BH2N(C(CH3)(NCH3))(CH3) adsorbed on Ru(0001) by rev-vdW-DF2 => change in zero-point energy upon adsorption -0.03 eV, q_ads (Bader) -0.55 e, work function change upon adsorption at one adsorbate per 1.02 nm² -1.37 eV, highest harmonic wavenumber of the adsorbate 3039 cm-1
pristine Co(0001), Si atom (bonded to 3 C and Cl) of intact adsorbed SiMe3Cl, coverage 1.19 per nm² by r2SCAN ΔSCF on r2SCAN+rVV10 geometries (remark: not checked against measurements; at best metastable, as a reacted form is lower; the hole is probably overscreened in this small cell) => ΔBE(Si 2p3/2) vs. Si bonded to 3 C and Cl in Me3SiCl(g) after adding Φ of the adsorbate-free surface -0.65 eV, final-state (screening) part of the Si 2p3/2 shift (relative to Si bonded to 3 C and Cl in gaseous SiMe3Cl, after adding the adsorbate-free surface's work function) -1.88 eV
Ge–Ge bond rupture on H₂O attack in aqueous medium (germanium represented by the cluster GeF₃–GeH₃), 3 further explicit waters, in pure water, an alternative to the lowest path found, associative path by ωB97M-V/SMD//B3LYP-D4 (remark: this method missed its lab check; ωB97M-V's barriers for Ge and SiGe are far above those from measured etch rates) => Gibbs free energy barrier at 25 °C (largest rise from the reactants or any preceding minimum) 196.8 kJ mol⁻¹
monoclinic zirconium oxide, oxygen-site fluorine next to oxygen-site chlorine, in its lowest form at each charge by HSE06 (remark: not checked against measurements) => trace of the relaxation volume tensor for q = +1, EF at the VBM 5.9 Å³, relaxation volume in charge state +1 with the Fermi level at the conduction band minimum 5.3 Å³
InGaZnO₄ with an amorphous structure, O atom (of a hydroxyl; neighbours Ga at 2.01 Å (which has 5 O), In at 2.18 Å (4 O); H at 0.986 Å; 0.99 Å from the defect) at interstitial H (charge -1; as a hydroxyl; nearest metals Zn at 2.3 Å, Ga at 2.3 Å, In at 2.6 Å, Ga at 2.7 Å and Ga at 3.2 Å) by LAK ΔSCF on r2SCAN geometries (remark: a learned potential made the glass; it may ionize in a larger cell; metals trap two of the electrons, and in HSE06 such forms are almost never as stable as charge +1; includes a lasting rearrangement of the glass; without the cell's charged background, about 0.2 eV higher per unit of positive charge) => XPS chemical shift ΔEb of the O 1s level relative to its mean in the defect-free film 1.01 eV
TaF₃(NH₂)(g) dissociating to TaF₃(g) and NH₂(g) by r2SCAN-D4//ωB97X-D3(BJ) (remark: not checked against measurements) => D_0 3.84 eV
WF₆ adsorption complex on OH-covered amorphous HfO₂, with 6.7 OH groups/nm², coverage 0.84 per nm², intact by r2SCAN+rVV10 (remark: not checked against measurements; partly dissociated, with a bond stretched by over 18%; one small patch, and a learned potential made the glass; a bond of the surface opens) => E_slab+ads − E_slab − E_ads,free -1.95 eV
In₂O₃ with an amorphous structure, In atom (bonded to 5 O and 1 H; to 5 O without the defect; 2.23 Å from the defect) at interstitial H (charge -1; as H on metal; nearest metals In at 1.8 Å, In at 2.2 Å, In at 2.8 Å, In at 3.4 Å and In at 3.5 Å) by r²SCAN (remark: not checked against measurements; a learned potential made the glass; usually not the lowest form at this charge; without the cell's charged background, about 0.2 eV higher per unit of positive charge; with the core hole its sign may differ) => initial-state indium 1s core-electron binding energy minus its mean value in the film without defects -0.24 eV, In 1s binding energy shift without final-state effects, relative to the same atom in the absence of the defect -0.08 eV
dissociative electron attachment to gas-phase HfH₃Cl yielding Cl⁻ and HfH₃ by ωB97M-V//ωB97X-D3(BJ) (remark: not checked against measurements) => thermochemical onset at 0 K 2.03 eV
hydroxylated α-cristobalite SiO₂(101) (single silanols, 4.9 OH/nm²), N atom (in C4H12N, which has no bond to the surface; bonded to 2 H and 2 C; donating 2 H bonds to O) of reacted HNEt2 (turned into C4H12N (with H from the slab, with no bond to the surface)), coverage 0.61 per nm² by r2SCAN on r2SCAN+rVV10 geometries (remark: other products may be lower) => initial-state Bader charge of N (no core hole) -1.18 e, Bader charge of N with the core hole (hole charge included) -1.20 e, change in adsorbate Bader electron population from the ground state to the core-hole state (overestimates electron transfer) 0.14
non-crystalline In–Ga–Zn oxide with [In]:[Ga]:[Zn] = 10:1:1, In atom (bonded to 6 O; 3.70 Å from the defect) at interstitial H (charge -1; as a hydroxyl; nearest metals Zn at 2.5 Å, In at 2.6 Å, In at 2.7 Å, In at 3.4 Å and In at 3.6 Å) by LAK on r2SCAN geometries (remark: such values missed their lab check, which had only other elements; a learned potential made the glass; it may ionize in a larger cell; metals trap two of the electrons, and in HSE06 such forms are almost never as stable as charge +1; includes a lasting rearrangement of the glass) => C_Q (e²qQ/h) of ¹¹⁵In 41 MHz
surface decomposition of Ir(CO)* to Ir* + CO* over Ir(211) by RPBE//rev-vdW-DF2 (remark: this method puts whole depositions too far uphill) => energy change of the surface reaction, each species adsorbed on its own -0.01 eV